Computed values

Formula	Symmetry	System	Theory	Result
ordered TiGe0.25Si1.75	C2, No. 5	+3% uniaxial strain along [001], other dimensions held	PET-OMat-S (machine-learned potential)	elastic strain energy 10.68 meV per atom; uniaxial stress (tension positive) 7.583 GPa
Ge1 Ni1 Pd1	P4/nmm, No. 129	on the lattice of IrPdGe	WC	DOS within ~0.2 eV of E_F 0.232 states/eV per atom
titanium orthosilicate	Cmmm, No. 65	+0.8% biaxial strain in the (001) plane	DFT (PBE)	lowest optical phonon frequency at Γ (imaginary shown as negative) -63.21 cm⁻¹
CdVAsO6	P-1	-	PBE+U	average volume per atom 12 A^3/atom